* As_Al near the Al2O3/cation-terminated In0.5Ga0.5As(001) interface, 1.5 Å into the amorphous Al2O3 from interface 1, the upper cation-terminated (001) face of In0.5Ga0.5As against Al2O3, at a site bonded to 4 O: r2SCAN meta-GGA (remark: one site in one model; one charge is only metastable; includes a wider rearrangement of the stack; not converged with the cell's size; the same calculation in HSE06 missed its lab check) thermodynamic charge-state transition energy (0/-2) from the valence band top of In0.5Ga0.5As 1.26 eV, thermodynamic charge-state transition energy (-1/-2) from the valence band top of In0.5Ga0.5As 1.28 eV